| formula | space group | system | theory | remark | result |
|---|---|---|---|---|---|
| Fe3Al2Si4 | Cmcm | (010) surface, ending in Si over 2 Al | r2SCAN | - | scalar surface stress ½ Tr f (positive if tensile) 2.0 N/m |
| LiH | Fm-3m, cubic | Cr_Li defect, in the growth that favours it most | r2SCAN with HSE06 band edges | - | ΔH_f (E_F = E_VBM + E_g/2) 0.42 eV |
| Ga2SbSe4 | P4/nnc, tetragonal | As_Se defect, in the growth that favours it most | r2SCAN+rVV10 with HSE06 band edges | - | ΔH_f (E_F = E_VBM + E_g/2) 0.37 eV |
| cubic BAs | - | Be_B–H_i | r2SCAN | - | E_bind ((Be_B-H_i)^{0} formed from Be_B^{-} + H_i^{+}, positive = bound) 0.97 eV; E_bind ((Be_B-H_i)^{2-} formed from Be_B^{-} + H_i^{-}, positive = bound) -0.36 eV |
| Li4SeO5 | C2/c, monoclinic | Fe_Li defect, site 8f at 0.2 0.34 0.15 | DD-RSH-CAM | - | transition level ε(+/2+) measured from the VBM 3.90 eV; transition level ε(+/2+) measured down from the CBM 3.60 eV; transition level ε(0/+) measured from the VBM 5.53 eV; transition level ε(0/+) measured down from the CBM 1.96 eV |
| Y2OBr3 | C2/m, monoclinic | - | r2SCAN+rVV10 | - | exfoliation energy normalised by in-plane area 15.2 meV/Å^2; energy per atom required to isolate a layer from the bulk 48 meV/atom; IE (monolayer) 4.09 eV; E_vac − E_CBM (monolayer) 2.75 eV |
| Bi2Si3O9 | P6_3/m, hexagonal | V_O defect, site 6h at 0.06 0.81 0.25 | r2SCAN with HSE06 band edges | further charges may be stable | transition level ε(0/2+) measured from the VBM 2.30 eV; transition level ε(0/2+) measured down from the CBM 2.78 eV; transition level ε(-/0) measured from the VBM 4.65 eV; transition level ε(-/0) measured down from the CBM 0.44 eV |
| AgIr(SO4)2 | C2/m, monoclinic | Cd_Ag defect | r2SCAN with HSE06 band edges | further charges may be stable | photoluminescence linewidth at 300 K for recombination of a valence-band hole with the defect in charge state 0 0.68 eV |
| beta-SiB3 (110) surface | - | top layer half a plane of B, then Si and 2 B | r2SCAN | - | outward shift δz of outer B atoms with respect to mid-slab -0.13 Å |
| HfRh3 | Pm-3m | (110) surface, ending in half a plane of Rh over HfRh | r2SCAN | - | scalar surface stress ½ Tr f (positive if tensile) 1.9 N/m |
| monoclinic HfO2 | P2_1/c, monoclinic | La_Hf–Si_Hf | PBE0 | the host may rearrange around La_Hf–Si_Hf(+2) | metastable transition level ε(+/2+) measured from the VBM 0.72 eV |
| Mg2ZnO3 | Cmc21 | V on Mg's site | r2SCAN with HSE06 band edges | further charges may be stable | N_unpaired (q = +3) 0.00; N_unpaired (q = +2) 1; N_unpaired (q = +1) 2 |